Simulation summary

formula  space group  functional  volume per atom [Å³/atom]
Ag₇CuZn₁₆Ga₈S₃₂  #121  r2SCANh  20.3
Ca₃Ag₃GeP₂  #189  r2SCAN  20.3
Pt4Cu3Ge  I4/mmm  r2SCAN  13.7
RbEuAsSe₃  #14  r2SCAN+rVV10  29.3